DFT results

Zn4S2SeTe (space group R3m) by PBEsol -> cell volume per atom 18.1 Å3/atom
Pt4CuAl3 (space group Pmmm, orthorhombic), at 1.5 GPa by MACE-MPA-0 (machine-learned potential) -> cell volume per atom 14.2 Å3/atom
Ag2HgGeSe4 (space group Pmn2_1, orthorhombic) by PBEsol -> cell volume per atom 25.8 Å3/atom
KSrBi (space group P4/nmm, tetragonal) by LAK -> cell volume per atom 47.3 Å3/atom
BeHgPbSe4 (space group C2) by PBEsol -> cell volume per atom 26.0 Å3/atom
Nb6CuAsP (space group P-6, hexagonal), -1.2% biaxial strain in the (0001) plane by HSE06 -> cell volume per atom 16.2 Å3/atom
Ba2Mg6In (space group P-3m1) by WC -> cell volume per atom 29.5 Å3/atom
Na2ScPSe2S2 (space group P2/m, monoclinic) by HSE06 -> cell volume per atom 20.8 Å3/atom